{"formula": "tetragonal Cd1 Mg1 Te2", "sg": "No. 122", "xc": "DFT-PBEsol", "calculated smallest direct gap [eV]": 1.504}
{"formula": "trigonal Mo2 S8 Ta1 Ti1", "sg": "No. 156", "xc": "r2SCAN+rVV10", "calculated band gap [eV]": 0.00}
{"formula": "rhombohedral N5 Nb3 Zr2", "sg": "No. 166", "xc": "DFT-PBE", "density of states within about 0.2 eV of the Fermi level [states/eV per atom]": 0.443}
{"formula": "CuInBr4", "sg": "C2/m", "case": "on the lattice of CuGaBr4", "xc": "DFT (LDA)", "remark": "doubtful: the gap is so narrow that the bands may be inverted", "hole mass (harmonic mean over directions) [m_e]": 1.237}
{"formula": "rutile FeF2", "sg": "P42/mnm", "xc": "revPBE", "largest spin moment on one atom [μB]": 3.482, "measured": "ordered moment = 4 μB (for Fe, 23 K)"}
{"formula": "GeIn3SbSe7", "sg": "P3m1", "case": "on the lattice of GeBi3SbSe7", "xc": "rVV10", "calculated band gap [eV]": 0.27}
{"formula": "CsCl-type TaRu", "xc": "DFT-PBE", "density of states within about 0.2 eV of the Fermi level [states/eV per atom]": 1.511, "mean Fermi velocity [10⁵ m/s]": 3.269}
{"formula": "monoclinic Ge1 N2 O1 Si1", "sg": "No. 9", "xc": "BLYP", "hole mass (harmonic mean over directions) [m_e]": 2.250}
{"formula": "δ′-NbN", "sg": "P63/mmc", "case": "started as NiAs type", "xc": "DFT-PBE", "density [g/cm³]": 8.139, "mean distance to the nearest neighbour [Å]": 2.239, "lattice constant a [Å]": 2.932, "lattice constant c [Å]": 5.862, "shortest distance from Nb to another atom [Å]": 2.239, "measured": "a = 2.968, c = 5.535 Å (δ (NbN II), hexagonal, X-ray powder diffraction); NbN (fcc, Fm-3m): density = 8.47 g/cm³"}
{"formula": "monoclinic Ir1 Ni2 Si4 Ti1", "sg": "No. 6", "xc": "SevenNet-l3i5 (machine-learned potential)", "volume [Å³ per atom]": 12.9}
{"formula": "monoclinic Al1 O4 Ta1", "sg": "No. 13", "xc": "DFT-PBE", "lattice constant a [Å]": 4.564, "lattice constant b [Å]": 5.518, "lattice constant c [Å]": 4.932, "density [g/cm³]": 7.274, "mean distance to the nearest neighbour [Å]": 1.919, "β of the conventional cell [°]": 91.15, "measured": "Al1 O4 Ta1 (alumotantite, Pbcn): density = 7.47 g/cm³"}
{"formula": "tetragonal La1 Na1 O6 Sn2", "sg": "No. 123", "xc": "DFT-r2SCAN", "volume [Å³ per atom]": 13.2}